DFT results

crystal, symmetry, system, functional, remark, result, expt.
Sc4SbBi3 (010), P2/c, 8.3 Å film, r2SCAN+SOC, -, density of states within about 0.2 eV of the Fermi energy 0.357 states/eV per atom, -
Cu3Sn, -, "film with its surfaces parallel to the (0001) planes, about 8 Å thick, with In for the outermost Sn", PBEsol, -, density of states within about 0.2 eV of the Fermi energy 0.445 states/eV per atom, -
Sr3Pd2Ge4, -, "film with its surfaces parallel to the (110) planes, about 8 Å thick (on the ordered crystal's own axes), with Cu for the outermost Pd", r2SCAN, -, density of states within about 0.2 eV of the Fermi energy 0.539 states/eV per atom, -
ZrTiMoPd, F-43m, "(110) surface, 6.8 Å film", mBEEF, -, density of states within about 0.2 eV of the Fermi energy 0.952 states/eV per atom, -
ordered Ta0.125Nb0.875, I4/mmm, -, WC, -, density of states within about 0.2 eV of the Fermi energy 1.539 states/eV per atom, -
Hf2Fe3Sn (10-10), P6_3/mmc, 8.8 Å film, HSE06, -, density of states within about 0.2 eV of the Fermi energy 0.440 states/eV per atom; degree of spin polarisation around E_F -4.66 %; maximum spin magnetic moment on a single atom 3.195 μ_B, -
UAsS, P4/nmm, -, TM, -, density of states within about 0.2 eV of the Fermi energy 1.375 states/eV per atom; degree of spin polarisation around E_F 78.55 %; maximum spin magnetic moment on a single atom 2.203 μ_B, "ordered moment = 1.14 μB (for U, neutron diffraction)"
CaHf2Ir2 (100), I4/mmm, 4.4 Å film, HSE06, doubtful, density of states within about 0.2 eV of the Fermi energy 0.702 states/eV per atom, -